At the HSE12+SOC level, the (010) facet of BiSO₃F [P2₁/m] (film 14.2 angstroms in thickness) shows an EA of 3.7 eV.